Simulation summary

(001) SnF<sub>4</sub>, top Sn atom (originally bonded to 6 F) carrying 1 SCH3 (the surface has 1 F fewer), in-plane supercell area: 1.65 nm2 by r²SCAN+rVV10 -> Bader charge of the Sn atom 2.48 e, total Bader charge of the ligands -0.16 e, outward displacement of the Sn atom 0.18 Å, length of the Sn atom's shortest bond to the surface 2.08 Å, number of the Sn atom's remaining bonds to the surface 4
vacancy on the Si site near the SiO<sub>2</sub>-on-4H-SiC(1-100) interface, site coordinated to 4 C in the 4H-SiC layer, at a distance of 5.6 Å from interface 2 by HSE06 hybrid DFT (remark: one site in one model; the defect moves or rebonds away from this site; this method missed its lab check) -> isotropic C-13 hyperfine coupling of the atom with the most spin (charge state 0) 62.3 MHz
rutile (TiO<sub>2</sub>), V<sub>O</sub>, total spin moment of 0 μB in the +2 charge state and 1 μB in the +1 charge state by HISS (remark: depends on the cell's size; from an extrapolated curve; such barriers missed their lab check, and real ones can be far lower) -> classical capture barrier from the configuration-coordinate curves (electron capture at charge +2) 0.02 eV, Marcus capture barrier (electron capture at charge +2) 0.02 eV
cubic In<sub>2</sub>O<sub>3</sub>, Ca<sub>In</sub>, In site with C2 symmetry, charge state +1, free-carrier scattering neglected, defect concentration 1 × 10²⁰ cm⁻³ by HSE06 (partly with r²SCAN force constants) + T-matrix and Boltzmann transport (remark: the same calculation in r2SCAN missed its lab check on dopants that give free carriers; the defect's scattering is probably a little low) -> mean phonon-defect scattering rate from the force-constant change alone (0.5 THz) 0.055 ns⁻¹, mean phonon-defect scattering rate from the force-constant change alone (1 THz) 0.88 ns⁻¹, mean phonon-defect scattering rate from the force-constant change alone (1.5 THz) 5.0 ns⁻¹, mean phonon-defect scattering rate from the force-constant change alone (2 THz) 20 ns⁻¹, mean phonon-defect scattering rate from the force-constant change alone (3 THz) 71 ns⁻¹, mean phonon-defect scattering rate from the force-constant change alone (4 THz) 76 ns⁻¹
the transition state of the gas-phase protolysis GeH3OCH3 + CH3OH → GeH2(OCH3)2 + H2, singlet path by ωB97X-D3(BJ) -> magnitude of the imaginary frequency 1238 cm-1, Ge-H distance (additional bond between the two reactants) 2.01 Å, Ge-H Mayer bond order (additional bond between the two reactants) 0.14, total Hirshfeld charge on the first reactant's atoms -0.06 e
a-AlOF, ligand transfer F* + SOCl2 → Cl* + SOFCl, which hands Cl to a top Al atom (originally bonded to 4 F and 2 O), in-plane supercell area: 1.39 nm2 by HSE06-D3(BJ)//r²SCAN+rVV10 (remark: not checked against measurements; includes a rearrangement after desorption; one site of one small amorphous model; the starting site has a lower form) -> desorption energy of the gaseous product -0.39 eV
β-Ga2O3 in C2/m, F on O's site next to Zn on Ga's site, charge +1, spin 1/2, on the Ga site with 4 O at a mean 1.84 Å and the O site with 3 Ga at a mean 1.91 Å, about C1 symmetry, nucleus: Ga with 4 O at 1.82 to 1.88 Å, 3.28 Å from the atom with the most spin by HSE06 hybrid DFT (remark: the isotropic part lacks core polarization) -> isotropic ⁶⁹Ga hyperfine coupling a -31.7 MHz, axial ⁶⁹Ga hyperfine coupling b (A∥ = a + 2b) 0.48 MHz
the reaction CHC(O)CHC(CH)O* + O* → CHC(O)CC(CH)O* + OH* on Ir(100) by rev-vdW-DF2 -> C-H distance in the transition state (breaking bond) 1.54 Å, H-O distance in the transition state (forming bond) 1.21 Å, magnitude of the transition state's imaginary frequency (rigid slab) 1467 cm-1, net Bader charge on the adsorbate in the transition state -1.71 e, zero-point correction to the forward barrier -0.16 eV
P42/nmc tetragonal ZrO<sub>2</sub> containing 12.5% aluminum and 6.25% molybdenum on the metal sites, cell and ions relaxed to zero stress, single Zr<sub>26</sub>Al<sub>4</sub>Mo<sub>2</sub>O<sub>64</sub> SQS cell by DFT-LDA (remark: not checked against measurements; the tetragonal cell is distorted, and is tetragonal only on average) -> shortest edge of the pseudocubic cell 4.993 Å
a-ZrF<sub>4</sub>, reaction Zr(NH3)* + 4 F* → Zr vacancy + ZrF4(NH3)(g) at a top Zr atom (originally bonded to 6 F), in-plane supercell area: 1.39 nm2 by ωB97M-V//r²SCAN+rVV10 (remark: not checked against measurements; one site of one small amorphous model) -> desorption energy of the etch product 3.38 eV
amorphous indium gallium zinc oxide with an atomic ratio of In:Ga:Zn = 2:3:1, O atom (bonded to 2 In and 1 Zn at 1.97 to 2.11 Å), pristine structure from quench run 7 by HSE06 on r²SCAN geometries (remark: such values missed their lab check; a learned potential made the glass) -> quadrupole coupling C_Q of ¹⁷O 3.92 MHz
α-cristobalite SiO2(101) with 4.9 single silanols per nm², band of the C-C stretch of CH3 bonded to C (one mode per cell) at the reacting site after the step O-SiMe3* + AlMe2(OiPr) → O-AlMe(OiPr)* + SiMe4 (earlier: SiMe3(NMe2) binds at O-H and loses NMe2 as HNMe2), 1.6 nm² cell by GGA-PBEsol (remark: not checked against measurements; the product may have lower forms; rough, from few k-points) -> infrared intensity (per cell, summed over both in-plane directions) 73 km/mol
reaction Al(CH3CH(CH2)CH3)I* → Al(CH3CH(CH2)CH3)* + I* on Al/Cu-terminated η2-CuAl(001) (axes b < c < a) by rev-vdW-DF2 (remark: this method missed its lab check) -> activation barrier from the adsorbed reactant 0.17 eV
Os in P63/mmc, Be migration by the vacancy mechanism, on Os's site, paired with a vacancy of Os by PBEsol on r²SCAN geometries (remark: not checked against measurements) -> migration barrier (in all three dimensions) 2.48 eV, top of the highest hop in which the guest moves (above the lowest guest-vacancy pair) 0.55 eV, solute-vacancy binding energy (positive if they attract) 0.28 eV
aqueous [TiF(OH)<sub>3</sub>(H<sub>2</sub>O)<sub>2</sub>] + H⁺ + e⁻ ⇌ [TiF(OH)<sub>2</sub>(H<sub>2</sub>O)<sub>3</sub>] by ωB97M-V/SMD//B3LYP-D4 with 12 explicit outer waters (remark: the method's mean absolute error on like measurements is 0.19 V) -> standard reduction potential vs SHE 0.05 V
gas-phase abstraction Mo((CH3)3CN)2Cl2 + CH3 → Mo((CH3)3CN)2Cl + CH3Cl by transition-state theory with Eckart tunneling on PBE0-D3(BJ)//ωB97X-D3(BJ) (remark: not checked against measurements) -> log10 of the rate constant in cm³ molecule⁻¹ s⁻¹ (100 °C, high-pressure limit) -23.1, log10 of the rate constant in cm³ molecule⁻¹ s⁻¹ (200 °C, high-pressure limit) -20.9, log10 of the rate constant in cm³ molecule⁻¹ s⁻¹ (300 °C, high-pressure limit) -19.5, log10 of the rate constant in cm³ molecule⁻¹ s⁻¹ (400 °C, high-pressure limit) -18.5
gaseous Co(allyl)(CO)3, name: (allyl)tricarbonylcobalt by G0W0@ωB97X-D3(BJ)//ωB97X-D3(BJ) (remark: not checked against measurements) -> binding energy of occupied level 7 (counted from the highest, with levels of like energy grouped) 13.4 eV, binding energy of occupied level 8 (counted from the highest, with levels of like energy grouped) 13.7 eV, binding energy of occupied level 9 (counted from the highest, with levels of like energy grouped) 14.7 eV, binding energy of occupied level 10 (counted from the highest, with levels of like energy grouped) 14.8 eV, binding energy of occupied level 11 (counted from the highest, with levels of like energy grouped) 14.9 eV, binding energy of occupied level 12 (counted from the highest, with levels of like energy grouped) 15.8 eV
cross-layer C_SeV_Se complex in suspended monolayer 2H-MoSe<sub>2</sub> by r²SCAN+rVV10 (remark: not checked against measurements) -> binding energy (positive if they attract) (between neutral defects) 1.34 eV
SiH<sub>2</sub>Cl<sub>2</sub>* → SiH<sub>2</sub>Cl* + Cl* on the Si-terminated NbSi<sub>2</sub>(10-12) surface with 3.9 N(CH<sub>3</sub>)<sub>2</sub>/nm² preadsorbed, periodic surface cell of 1.53 square nanometres by RPBE//rev-vdW-DF2 (remark: an adsorbed state may be short-lived; it may split as it lands; the barrier may be far too high, as the path may not begin at the reactant's lowest pose; the layer rearranges into a higher form than its reference, and a lower one may exist; getting through the layer probably has a higher barrier; the saddle is mainly another motion than the bond's breaking; further bonds break past the saddle; the reactant is unbound in this method, so this means little) -> activation barrier from the adsorbed reactant 1.26 eV
amorphous In-Ga-Zn oxide (In:Ga:Zn = 1:4:1), O atom (bonded to 3 Ga at 1.84 to 1.91 Å) (the highest in coupling of 3 such), defect-free, quenched sample 4 by r2SCAN meta-GGA (remark: such values missed their lab check; a learned potential made the glass) -> quadrupole coupling C_Q of ¹⁷O 6.41 MHz, field-gradient asymmetry η 0.11
4H-SiC in P63mc, Rh on Si's site, 4H polytype, charge 0, spin 1/2, on the hexagonal site of Si, about Cs symmetry, nucleus: Rh with 4 C at 1.98 to 2.06 Å, part of the defect and with the most spin by r²SCAN on HSE06 geometries (remark: transition-metal guests' couplings missed their lab check; the orbital term is left out, and may be large) -> isotropic ¹⁰³Rh hyperfine coupling a 22.9 MHz, axial ¹⁰³Rh hyperfine coupling b (A∥ = a + 2b) -21.2 MHz
breaking of the silicon-oxygen (Si-O) bond of Si(CH<sub>2</sub>NH<sub>2</sub>)(OH)<sub>2</sub>-OSiH<sub>3</sub>, a cluster model of a low-k film or a silane monolayer, by H<sub>3</sub>PO<sub>4</sub> in water, 3 extra explicit H2O, [etchant] = 1 M, associative pathway by B3LYP-D4/C-PCM (remark: this method missed its lab check) -> Gibbs energy rise at 25 °C (between the two points that set ωB97M-V's barrier) 65.9 kJ/mol
net deposition reaction of TiSi<sub>2</sub>(s) from Ti(N(CH<sub>3</sub>)<sub>2</sub>)4(g) and 2 SiH<sub>3</sub>N(CH<sub>3</sub>)<sub>2</sub>(g), releasing 4 HN(CH<sub>3</sub>)<sub>2</sub>(g), 2 CH<sub>3</sub>NCH<sub>2</sub>(g) and 2 H<sub>2</sub>(g) by ωB97M(2) with measured sublimation enthalpies and rev-vdW-DF2's formation energy of the solid (remark: the same calculation in ωB97M-V missed its lab check) -> reaction enthalpy at 298 K 2.25 eV
pristine monoclinic ZrO<sub>2</sub>(001), etch step *OH + *OH → *O + H2O(g) (H2O forming from OH and a neighbouring OH; once the site has reacted with 2 HCl), lateral cell size: 1.07 nm² by rev-vdW-DF2//r²SCAN+rVV10 (remark: not checked against measurements; the initial surface may have a lower form; the product is barely a minimum; the surface is metastable, as it has a lower form) -> reverse barrier (from the adsorbed products) 0.01 eV
clean (111) surface of copper, surface Cu atom (bonded to 9 Cu, and to Cl and Al of the adsorbate; 0.1 Å above the adsorbate-free surface's top heavy atom) beside the adsorbed product of the step AlCl3 → AlCl2* + Cl*, adsorption density 1.14 nm⁻² by r²SCAN on r²SCAN+rVV10 geometries (remark: the product may have lower forms) -> Bader charge of Cu (ground state) 0.11 e, Bader charge of Cu (with the core hole, counting its charge) 0.61 e
Ag in Fm-3m, Te on Ag's site at the coherent twin boundary on (111), relative to its site in the bulk by PBEsol on rescaled r²SCAN geometries (VASP) (remark: not checked against measurements) -> site energy (0.0 Å from the fault's middle, in hexagonal stacking) -0.047 eV, site energy (2.4 Å from the fault's middle, in cubic stacking) -0.046 eV
reaction AlH3(N(CH3)3)* → AlH2(N(CH3)3)* + H* on Al-terminated Al3Ta(110) precovered with 17.2 Al per nm², periodic surface cell of 1.4 square nanometres by rev-vdW-DF2 (remark: this method missed its lab check on clean surfaces' barriers; the clean surface's value is doubtful) -> energy of the transition state less that on the clean surface, both relative to the gas 1.00 eV
O-vacancy defect near the interface between SiO<sub>2</sub> and GaN(1-100), within a-SiO<sub>2</sub>, 2.3 Å beyond interface 1, first shell of 2 Si by HSE06 hybrid DFT (remark: one site in one model; a metastable level; this method missed its lab check; includes rebonding) -> mass-weighted displacement ΔQ between the charge states (+1/0) 10.5 amu^½ Å
α-AlF<sub>3</sub>, Se<sub>F</sub> by HSE06 hybrid DFT -> distance from the Se atom to its nearest neighbour, F (charge +5) 1.66 Å, displacement of the Se atom from the lattice site (charge +5) 0.96 Å, distance from the Se atom to its nearest neighbour, F (charge +4) 1.72 Å, displacement of the Se atom from the lattice site (charge +4) 1.51 Å, distance from the Se atom to its nearest neighbour, F (charge +3) 1.80 Å, displacement of the Se atom from the lattice site (charge +3) 1.52 Å
hcp Ti, (11-21)[1-100] symmetric tilt GB, loaded normal to the GB at 0 K, lateral dimensions fixed, 36-site bicrystal, minimum width 5.1 Å, GB spacing 13 Å, 520 eV cutoff, strain relative to the clean bicrystal length, tension positive by GGA-PBEsol (remark: a lower structure of the boundary may exist; the cell's two boundaries interact) -> normal stress (at 18% strain) 16.5 GPa, normal stress (at 21% strain) 17.5 GPa, normal stress (at 24% strain) 18.4 GPa
the reaction MoOCl4* → MoCl4* + O* on Mo(321) precovered with 16.2 B per nm², 1.11 nm² cell by rev-vdW-DF2 (remark: this method missed its lab check on clean surfaces' barriers; it may split as it lands; the search may have missed a lower arrangement of the layer; the barrier may be far too high, as the top wasn't joined to the reactant; no saddle, as the path falls straight to the products) -> energy of the proposed path's top above the adsorbed reactant 0.56 eV
clean (0001) surface of Co, reaction O2 → O* + O* (dissociative adsorption), 0.84 nm² simulation cell by rev-vdW-DF2//r²SCAN+rVV10 (remark: not checked against measurements) -> adsorption energy before reaction (negative if bound) -1.92 eV, reaction energy (from the separated reactants to the product) -5.17 eV